Computed values

| Formula | Method | Remark | Result |
|---|---|---|---|
| (SiO2)0.59(BaO)0.28(MgO)0.13 glass | r2SCAN+rVV10 | a learned potential made the glass; this method failed its lab check; its conductivities tend to be low | 100 K thermal conductivity by the Allen-Feldman (AF) method 0.327 W/m·K; 150 K thermal conductivity by the Allen-Feldman (AF) method 0.427 W/m·K; 200 K thermal conductivity by the Allen-Feldman (AF) method 0.497 W/m·K; 250 K thermal conductivity by the Allen-Feldman (AF) method 0.547 W/m·K; 400 K thermal conductivity by the Allen-Feldman (AF) method 0.636 W/m·K; 500 K thermal conductivity by the Allen-Feldman (AF) method 0.669 W/m·K |
| Sn5Ge50Sb15Te30 glass (at.%) | r2SCAN+rVV10 | a learned potential made the glass; this method failed its lab check; its conductivities tend to be low | 100 K thermal conductivity by the Allen-Feldman (AF) method 0.166 W/m·K; 150 K thermal conductivity by the Allen-Feldman (AF) method 0.176 W/m·K; 200 K thermal conductivity by the Allen-Feldman (AF) method 0.180 W/m·K; 250 K thermal conductivity by the Allen-Feldman (AF) method 0.182 W/m·K; 400 K thermal conductivity by the Allen-Feldman (AF) method 0.184 W/m·K; 500 K thermal conductivity by the Allen-Feldman (AF) method 0.185 W/m·K |
| Ge5Te81Se14 glass (at.%) | r2SCAN+rVV10 | a learned potential made the glass; this method failed its lab check; its conductivities tend to be low | 600 K thermal conductivity by the Allen-Feldman (AF) method 0.140 W/m·K |
| Ge45Sb11Te15Se29 glass (at.%) | r2SCAN+rVV10 | a learned potential made the glass; this method failed its lab check; its conductivities tend to be low | 600 K thermal conductivity by the Allen-Feldman (AF) method 0.186 W/m·K |
| (ZnO)0.701(In2O3)0.299 glass | r2SCAN+rVV10 | a learned potential made the glass; this method failed its lab check; its conductivities tend to be low | 600 K thermal conductivity by the Allen-Feldman (AF) method 0.863 W/m·K |
| B60C40 glass (at.%, ρ = 1.830 g/cm³) | r2SCAN+rVV10 | a learned potential made the glass; this method failed its lab check; its conductivities tend to be low | 600 K thermal conductivity by the Allen-Feldman (AF) method 1.80 W/m·K |
| amorphous C42Si42N16 at 2.716 g/cm³ | r2SCAN+rVV10 | a learned potential made the glass; this method failed its lab check; its conductivities tend to be low | 600 K thermal conductivity by the Allen-Feldman (AF) method 1.53 W/m·K |
| (SnO2)0.8(In2O3)0.081(ZnO)0.119 glass | r2SCAN+rVV10 | a learned potential made the glass; this method failed its lab check; its conductivities tend to be low | 100 K thermal conductivity by the Allen-Feldman (AF) method 0.438 W/m·K; 150 K thermal conductivity by the Allen-Feldman (AF) method 0.586 W/m·K; 200 K thermal conductivity by the Allen-Feldman (AF) method 0.690 W/m·K; 250 K thermal conductivity by the Allen-Feldman (AF) method 0.763 W/m·K; 400 K thermal conductivity by the Allen-Feldman (AF) method 0.878 W/m·K; 500 K thermal conductivity by the Allen-Feldman (AF) method 0.913 W/m·K |
| (PbO)0.387(La2O3)0.075(TeO2)0.538 glass | r2SCAN+rVV10 | a learned potential made the glass; this method failed its lab check; its conductivities tend to be low | 600 K thermal conductivity by the Allen-Feldman (AF) method 0.430 W/m·K |
| amorphous Al68Hf27La5 oxide | r2SCAN+rVV10 | a learned potential made the glass; this method failed its lab check; its conductivities tend to be low | 100 K thermal conductivity by the Allen-Feldman (AF) method 0.402 W/m·K; 150 K thermal conductivity by the Allen-Feldman (AF) method 0.617 W/m·K; 200 K thermal conductivity by the Allen-Feldman (AF) method 0.787 W/m·K; 250 K thermal conductivity by the Allen-Feldman (AF) method 0.916 W/m·K; 400 K thermal conductivity by the Allen-Feldman (AF) method 1.13 W/m·K; 500 K thermal conductivity by the Allen-Feldman (AF) method 1.20 W/m·K |
| amorphous Al60Hf28Si12 oxynitride with 30% N | r2SCAN+rVV10 | a learned potential made the glass; this method failed its lab check; its conductivities tend to be low | 100 K thermal conductivity by the Allen-Feldman (AF) method 0.370 W/m·K; 150 K thermal conductivity by the Allen-Feldman (AF) method 0.570 W/m·K; 200 K thermal conductivity by the Allen-Feldman (AF) method 0.729 W/m·K; 250 K thermal conductivity by the Allen-Feldman (AF) method 0.850 W/m·K; 400 K thermal conductivity by the Allen-Feldman (AF) method 1.06 W/m·K; 500 K thermal conductivity by the Allen-Feldman (AF) method 1.13 W/m·K |
| (Ta2O5)0.48(Al2O3)0.146(ZrO2)0.293(SiO2)0.081 glass | r2SCAN+rVV10 | a learned potential made the glass; this method failed its lab check; its conductivities tend to be low | 600 K thermal conductivity by the Allen-Feldman (AF) method 0.888 W/m·K |
| Hf0.5Lu0.39Si0.11O0.775N0.687 glass | r2SCAN+rVV10 | a learned potential made the glass; this method failed its lab check; its conductivities tend to be low | 100 K thermal conductivity by the Allen-Feldman (AF) method 0.363 W/m·K; 150 K thermal conductivity by the Allen-Feldman (AF) method 0.480 W/m·K; 200 K thermal conductivity by the Allen-Feldman (AF) method 0.571 W/m·K; 250 K thermal conductivity by the Allen-Feldman (AF) method 0.638 W/m·K; 400 K thermal conductivity by the Allen-Feldman (AF) method 0.750 W/m·K; 500 K thermal conductivity by the Allen-Feldman (AF) method 0.785 W/m·K |
| amorphous Ge14Se86 | r2SCAN+rVV10 | a learned potential made the glass; this method failed its lab check; its conductivities tend to be low | 100 K thermal conductivity by the Allen-Feldman (AF) method 0.118 W/m·K; 150 K thermal conductivity by the Allen-Feldman (AF) method 0.124 W/m·K; 200 K thermal conductivity by the Allen-Feldman (AF) method 0.126 W/m·K; 250 K thermal conductivity by the Allen-Feldman (AF) method 0.128 W/m·K; 400 K thermal conductivity by the Allen-Feldman (AF) method 0.129 W/m·K; 500 K thermal conductivity by the Allen-Feldman (AF) method 0.129 W/m·K |
| amorphous Ta42Te58 oxide | r2SCAN+rVV10 | a learned potential made the glass; this method failed its lab check; its conductivities tend to be low | 600 K thermal conductivity by the Allen-Feldman (AF) method 0.637 W/m·K |
| (HfO2)0.765(Ta2O5)0.235 glass | r2SCAN+rVV10 | a learned potential made the glass; this method failed its lab check; its conductivities tend to be low | 600 K thermal conductivity by the Allen-Feldman (AF) method 0.962 W/m·K |